First-principles data

We ran DFT-PBE on Cd<sub>2</sub>ZnS<sub>2</sub>Se (P3m1, No. 156) and found that its single-crystal elastic constant C33 is 98.59 GPa and its single-crystal elastic constant C44 is 16.95 GPa.
When MgCaZnO<sub>3</sub> (P3m1, No. 156) is calculated with DFT-PBEsol, the single-crystal elastic constant C33 is 203.1 GPa and the single-crystal elastic constant C44 is 7.34 GPa.
We ran DFT-r2SCAN on LaIrGe (I4<sub>1</sub>md, No. 109) and found that its single-crystal elastic constant C33 is 198.9 GPa, its single-crystal elastic constant C44 is 19.03 GPa, its ν (Hill average) is 0.389, its polycrystalline longitudinal sound velocity is 3.929 km s⁻¹, its isotropic aggregate V<sub>S</sub> is 1.677 km s⁻¹ and its elastic Debye temperature θ<sub>D</sub> is 199.3 K.
We ran DFT-r2SCAN on wurtzite BeTe and found that its single-crystal elastic constant C33 is 140.3 GPa and its single-crystal elastic constant C44 is 35.02 GPa.